DFT results

| Crystal | Space group | System | Method | Result |
|---|---|---|---|---|
| rhombohedral Ba$_{3}$SbO$_{6}$ | No. 148 | - | DFT (PBEsol) | density of electronic states g(E) within roughly 0.4 eV on either side of the Fermi level 0.803 states/eV per atom |
| B2 NiAl | No. 221 | iridium-for-aluminum substitution (Ir$_{Al}$), 1 in 16 | PBEsol+SOC | density of electronic states g(E) within roughly 0.4 eV on either side of the Fermi level 0.454 states/eV per atom |
| hexagonal U$_{2}$N$_{3}$ | - | tungsten-for-uranium substitution (W$_{U}$), 1 in 12 | rVV10 | density of electronic states g(E) within roughly 0.4 eV on either side of the Fermi level 1.266 states/eV per atom; spin polarization near the Fermi level 69.15 %; total magnetic moment per cell 17.99 μ_B; maximum atom-resolved spin moment 1.555 μ_B |
| cubic Cu$_{3}$PSe$_{4}$ | No. 215 | antimony-for-selenium substitution (Sb$_{Se}$), 1 in 16 | r2SCAN meta-GGA | density of electronic states g(E) within roughly 0.4 eV on either side of the Fermi level 0.355 states/eV per atom |